transition-state theory on HSE06-D3(BJ)//r2SCAN+rVV10 run on Si-CH3-terminated amorphous SiO2 (4.1 groups per nm²), reaction MoCl5 → MoCl4* + Cl* (opening one of the surface's Si-O bonds), 1.45 nm² supercell, gas pressure 10 Pa (remark: r2SCAN+rVV10 missed its lab check on sticking probabilities; may include the release of crowding strain; one patch of a glass that a learned potential made; the slab may have a lower form; with estimated vibrations) finished: log10 of the rate constant from the adsorbed state in s⁻¹ at 250 °C = -6.0